Simulation summary

band alignment (HSE06, as a correction to r2SCAN+rVV10) predicts that a (100)-oriented HoVO4 surface (I41/amd) (remark: 4f levels left out) has a HSE06 limiting injection barrier from Si of 0.08 eV, a VBO relative to Si (HSE06, lowest-energy facet, positive for a VBM below that of Si) of 3.27 eV and a CBO vs Si (HSE06, most stable facet) of 0.08 eV. band alignment (HSE06, as a correction to r2SCAN+rVV10) gives the (001) surface of Cu2CdSiTeSe3 (Cm) (remark: from the mean of two faces 0.3 eV apart) a HSE06 limiting injection barrier from Si of -0.28 eV, a VBO relative to Si (HSE06, lowest-energy facet, positive for a VBM below that of Si) of -0.28 eV and a CBO vs Si (HSE06, most stable facet) of 0.57 eV. band alignment (HSE06, as a correction to r2SCAN+rVV10) predicts that a (010)-oriented CaPrCrO4 surface (Cmc21) (remark: 4f levels left out) has a HSE06 limiting injection barrier from Si of -1.37 eV, a VBO relative to Si (HSE06, lowest-energy facet, positive for a VBM below that of Si) of -1.37 eV and a CBO vs Si (HSE06, most stable facet) of 4.37 eV. band alignment (HSE06, as a correction to r2SCAN+rVV10) predicts that a (100)-oriented beta-AgVO3 surface (Cm) has a HSE06 limiting injection barrier from Si of -0.25 eV, a VBO relative to Si (HSE06, lowest-energy facet, positive for a VBM below that of Si) of 1.84 eV and a CBO vs Si (HSE06, most stable facet) of -0.25 eV. band alignment (HSE06, as a correction to r2SCAN+rVV10) predicts that the (001) surface of Li2ZrS3 (C2/m) (against: Si) (remark: about 1.1 eV more on a face of like energy) has a HSE06 limiting injection barrier from Si of -0.61 eV. band alignment (HSE06, as a correction to r2SCAN+rVV10) gives the (100) surface of Si3As4 (P-43m) a HSE06 limiting injection barrier from Si of -0.21 eV, a VBO relative to Si (HSE06, lowest-energy facet, positive for a VBM below that of Si) of -0.21 eV and a CBO vs Si (HSE06, most stable facet) of -0.03 eV. band alignment (HSE06, as a correction to r2SCAN+rVV10) predicts that the (11-20) surface of ErInO3 (P63cm) (remark: 4f levels left out) has a HSE06 limiting injection barrier from Si of 1.18 eV, a VBO relative to Si (HSE06, lowest-energy facet, positive for a VBM below that of Si) of 1.18 eV and a CBO vs Si (HSE06, most stable facet) of 1.20 eV. band alignment (HSE06, as a correction to r2SCAN+rVV10) gives a (110)-oriented Ho2Mn2O7 surface (Fd-3m) (remark: 4f levels left out) a HSE06 limiting injection barrier from Si of 0.06 eV, a VBO relative to Si (HSE06, lowest-energy facet, positive for a VBM below that of Si) of 1.58 eV and a CBO vs Si (HSE06, most stable facet) of 0.06 eV.